First-principles data

| Crystal | Case | Functional | Mean bond length ⟨r⟩ of the stretching bonds [Å] |
|---|---|---|---|
| hydroxylated (101) face of α-cristobalite SiO2 with 4.9 OH nm⁻² present as single silanols | band of the Mo-O stretch of OH bonded to Mo (one mode per cell) at the reacting site before the step O-MoCl3(OH)* + H2O → O-MoCl2(OH)2* + HCl (earlier: MoCl5 binds at O-H and loses Cl as HCl, then H2O replaces the grafted group's Cl with OH, releasing HCl), 1.6 nm² per periodic cell | GGA-PBEsol | 1.850 |